Within r2SCAN+rVV10//rev-vdW-DF2, the reaction Ru(acac)3* → Ru(CH<sub>3</sub>C(O)CHC(CH<sub>2</sub>)O)(acac)2* + H* on Ru(0001) precovered with 15.7 Zn per nm² (1.59 nm² cell, acac: acetylacetonate) (remark: the same calculation in rev-vdW-DF2 missed its lab check on clean surfaces' barriers; it binds differently on the clean surface) is found to have a change in apparent activation energy relative to the clean surface, both measured from the gas phase of 4.20 eV.

Within r2SCAN+rVV10//rev-vdW-DF2, the reaction HCOOH* → CHOH* + O* on Rh(111) precovered with 1.9 (MeCp) per nm² (1.57 nm² cell) (remark: the same calculation in rev-vdW-DF2 missed its lab check on clean surfaces' barriers; the slab's lower magnetic state isn't used; the clean surface's cell may differ in width) is found to have a change in apparent activation energy relative to the clean surface, both measured from the gas phase of 0.03 eV.

the dissociation of adsorbed CH<sub>3</sub>CH(CH<sub>3</sub>)OH to adsorbed CH<sub>3</sub>CH(CH<sub>2</sub>)OH and H on Mo(110) with 2.3 preadsorbed acetylacetonate ligands per nm² (1.75 nm² cell, acac: acetylacetonate) was studied in RPBE//rev-vdW-DF2 (remark: the layer has a lower arrangement that the search missed; the clean surface's cell may differ in width), where its change in apparent activation energy relative to the clean surface, both measured from the gas phase equals 0.95 eV.